crystal  functional  remark  result
C2H4* → CH2CH* + H* on Ru(0001)  harmonic transition-state theory on r2SCAN+rVV10//rev-vdW-DF2  the same calculation in rev-vdW-DF2 missed its lab check on barriers  log10 of the forward rate constant in s⁻¹ (200 °C) 11.3; log10 of the forward rate constant in s⁻¹ (300 °C) 11.6; log10 of the forward rate constant in s⁻¹ (400 °C) 11.9; log10 of the backward rate constant in s⁻¹ (300 °C, per site at unit coverages) 7.6; log10 of the reaction probability per collision from the gas (300 °C) 0.0
SiN(CH3)2* → N(CH3)2* + Si* on Mo(110)  harmonic transition-state theory on r2SCAN+rVV10//rev-vdW-DF2  the same calculation in rev-vdW-DF2 missed its lab check on barriers  log10 of the forward rate constant in s⁻¹ (200 °C) 5.6; log10 of the forward rate constant in s⁻¹ (300 °C) 6.7; log10 of the forward rate constant in s⁻¹ (400 °C) 7.5; log10 of the backward rate constant in s⁻¹ (300 °C, per site at unit coverages) 4.5